Calculated properties

Task: estimate the r2SCAN+rVV10 and r2SCAN result for ZnAlSbTe in R3m.
Answer: electron Frohlich coupling 0.172, electron polaron binding 5.1 meV, electron polaron mass 0.15 m_e, hole Frohlich coupling 0.280, hole polaron binding 8.3 meV and hole polaron mass 0.37 m_e

Q: What does r2SCAN give for Rb2MgH4 in Pnma?
A: The electronic permittivity is 2.67, the refractive index is 1.63, the birefringence is 0.009, the reflectance below the gap is 0.058, the electronic polarisability is 12.2 Å³ per formula unit and the highest polar longitudinal frequency is 1380 cm-1.

Task: estimate the r2SCAN result for LiCrS2 in P-3m1 (at 600 K).
Answer: median speed (heat carriers along the best direction) 3.0 km/s and median lifetime (heat carriers along the best direction) 2.6 ps

Q: What does HSE06+SOC give for valence-band holes in Sr2IrNbO6 in C2/m?
A: The Seebeck coefficient at 900 K (doping 1e+18 per cm³) is 831 μV/K, the Seebeck coefficient at 900 K (doping 1e+19 per cm³) is 633 μV/K, the Seebeck coefficient at 900 K (doping 1e+20 per cm³) is 434 μV/K and the Seebeck coefficient at 900 K (doping 1e+21 per cm³) is 236 μV/K.